Simulation summary

Formula	Symmetry	Case	Method	Remark	Voronoi spin population of the atom [electrons]
baddeleyite-type HfO$_2$	-	Pb$_\text{Hf}$ center, charge -1, spin 1/2, about C1 symmetry, nucleus: Hf with 7 O at 1.99 to 2.25 Å, 3.93 Å from the atom with the most spin	DD-PBE0 on HSE06 geometries	this charge is never the stable one	0.008
tetragonal rutile O$_2$Sn	-	Zn$_\text{Sn}$ center, charge +1, spin 3/2, about Cs symmetry, nucleus: Sn with 6 O at 2.06 to 2.09 Å, 4.24 Å from the atom with the most spin, mean of 2 alike	r2SCAN on HSE06 geometries	a lower, rearranged state exists	0.000
diamond-cubic Ge	Fd-3m	Ga on Ge's site next to a vacancy of Ge, at the measured lattice, charge 0, spin 1/2, about Cs symmetry, nucleus: Ge with 4 Ge at 2.45 to 2.46 Å, 4.15 Å from the atom with the most spin, mean of 2 alike	PBEsol on HSE06 geometries	sensitive to the k-mesh	0.024
hafnon (HfO$_4$Si)	-	F$_\text{O}$–B$_\text{Si}$ pair, charge +1, spin 1/2, about Cs symmetry, nucleus: Hf with 8 O at 2.10 to 2.31 Å, 4.01 Å from the atom with the most spin	r2SCAN on HSE06 geometries	-	0.002
zinc-blende AsGa	-	V$_\text{Ga}$–Te$_\text{As}$ pair, charge 0, spin 1, about C3v symmetry, nucleus: Ga with 4 As at 2.45 to 2.48 Å, 2.46 Å from the atom with the most spin, mean of 6 alike	PBEsol on HSE06 geometries	the ground state is unsure; probably depends on the cell's size	0.023
c-BN	-	H$_\text{i}$–C$_\text{N}$ pair, charge -1, spin 1/2, about Cs symmetry, nucleus: C with 4 B at 1.52 to 1.56 Å, part of the defect, 1.52 Å from the atom with the most spin	r2SCAN on HSE06 geometries	this charge is never the stable one	0.009
ordered Hf$_{0.5}$Zr$_{0.5}$O$_2$	Pc	Ta$_\text{Hf}$–La$_\text{Zr}$ pair, polar orthorhombic phase, Hf and Zr in alternate (001) planes, charge +1, spin 1/2, about C1 symmetry, nucleus: Ta with 7 O at 1.93 to 2.24 Å, part of the defect, 5.12 Å from the atom with the most spin	HSE06 hybrid DFT	a lower, rearranged state exists	0.000
4H-CSi	-	Ge$_\text{Si}$–Al$_\text{Si}$ pair, 4H polytype, charge 0, spin 1/2, on the hexagonal site of Si and the hexagonal site of Si, about C1 symmetry, nucleus: C with 3 Si at 1.85 to 1.87 Å and 1 Al at 2.01 Å, with the most spin	r2SCAN on HSE06 geometries	probably depends on the cell's size	0.124
wurtzite GaN	P6$_3$mc	Mn$_\text{Ga}$–Al$_\text{Ga}$ pair, charge 0, spin 2, about Cs symmetry, nucleus: Ga with 4 N at 1.95 Å, 3.18 Å from the atom with the most spin, mean of 2 alike	DD-PBE0 on HSE06 geometries	-	0.009
diamond cubic Si	Fd$\bar{3}$m	Se$_\text{Si}$–Pt$_\text{Si}$ pair, charge +1, spin 1/2, about C1 symmetry, nucleus: Si with 4 Si at 2.35 to 2.36 Å, 5.97 Å from the atom with the most spin	r2SCAN on HSE06 geometries	sensitive to the k-mesh	0.029
MgO	Fm-3m	Sn on Mg's site, charge +1, spin 1/2, about Oh symmetry, nucleus: Sn with 6 O at 2.18 Å, part of the defect and with the most spin	PBEsol on HSE06 geometries	this charge is never the stable one	0.288
hexagonal La$_2$O$_3$	P$\bar{3}$m1	Y$_\text{La}$ center, charge -1, spin 1/2, about Cs symmetry, nucleus: La with 7 O at 2.32 to 2.75 Å, 3.87 Å from the atom with the most spin	DD-PBE0 on HSE06 geometries	the defect's images may have set the spin's place	0.006